Q: What does PBEsol give for ScVTa<sub>2</sub>O<sub>8</sub> (Imm2, orthorhombic)?
A: The volume is 11.4 Å³/atom.

Task: estimate the PBE result for Mg<sub>5</sub>AlIn (C2/m, monoclinic).
Answer: formation energy -0.04 eV/atom

Q: What does PBEsol give for a Ge substitutional on In in hexagonal InGaO<sub>3</sub> (25% Ge doping)?
A: The lattice constant a is 3.303 Å, the lattice constant c is 12.08 Å, the mean distance from the doped site to its 6 nearest neighbours is 2.138 Å and the change in volume per atom is -0.951 %.

Task: estimate the LDA result for an YScInN<sub>3</sub>(010) slab (Imm2, orthorhombic) (thickness t = 7.0 Å) (remark: doubtful: it includes the strain energy of another functional's geometry).
Answer: surface energy 1.28 J/m2

Q: What does PET-OMat-S (machine-learned potential) give for Fe<sub>2</sub>InSb (P2<sub>1</sub>, monoclinic)?
A: The shear modulus (Hill average) is 19.07 GPa, the Young's modulus (Hill average) is 51.83 GPa, the Poisson's ratio (Hill average) is 0.359, the longitudinal speed of sound in a polycrystal is 3.247 km/s, the transverse speed of sound in a polycrystal is 1.523 km/s and the elastic Debye temperature is 196.3 K.

Q: What does PBE give for an Al substitutional on Ga in A15 Mo<sub>3</sub>Ga (1/8 substitution)?
A: The density of states within about 0.4 eV of the Fermi level is 0.463 states/eV per atom.

Q: What does SevenNet-l3i5 (machine-learned potential) give for a neutral Zn antisite on the Mg site in MgZnO<sub>2</sub> (R3m, rhombohedral) (in-plane biaxial strain of +3%, (0001) orientation (pseudocubic {111}), 28-atom simulation cell, elemental phases as reference)?
A: The formation energy is 2.34 eV.

Task: estimate the PBE result for a corundum-type rhodium(III) oxide(0001) slab (thickness t = 9.4 Å).
Answer: electron affinity 4.54 eV

Task: estimate the PBEsol result for a slab cut parallel to the (001) plane of IrCo (approximately 9 Å thick, {311} in cubic notation, with platinum replacing the outermost iridium).
Answer: work function 5.30 eV

Task: estimate the PBE+D3(BJ) result for a neutral Se vacancy (site 3 of 3) in Mo2SSe3 (P3m1) (24-atom cell).
Answer: mean outward shift of the defect site's first shell of neighbours -0.032 Å and largest shift of a host atom 0.044 Å

Q: What does PBE give for a Hf<sub>2</sub>PtNiGe<sub>2</sub>(11-20) slab (R3m, rhombohedral) (thickness t = 8.4 Å)?
A: The electron affinity is 4.01 eV.

Task: estimate the MACE-MPA-0 (machine-learned potential) result for a rutile germania(100) slab (P4<sub>2</sub>/mnm, tetragonal) (thickness t = 8.9 Å).
Answer: surface energy 0.90 J/m2

Q: What does SCAN give for a neutral Be monovacancy in Be<sub>2</sub>Li (Fd-3m, cubic) (48-atom supercell)?
A: The density of states within about 0.4 eV of the Fermi level is 0.253 states/eV per atom.

Q: What does PW91 give for a neutral W vacancy (site 3 of 3) in W3MoO12 (P4mm) (32-atom cell) (remark: doubtful: the moment doesn't fit the electron count, so bands are partly filled on this k-mesh)?
A: The net spin moment of the cell is 5.793 μB and the largest spin moment on one atom is 1.503 μB.

Task: estimate the HSE06 result for a 2D sheet of indium monoselenide (R3m, rhombohedral) (3-layer stack).
Answer: ionization potential 5.87 eV

Q: What does r2SCAN give for a KCdSb(100) slab (P4/nmm, tetragonal) (thickness t = 9.6 Å)?
A: The mean distance to the nearest neighbour is 3.090 Å, the distance between the film's outermost nuclei is 7.464 Å and the shortest distance between two atoms is 2.807 Å.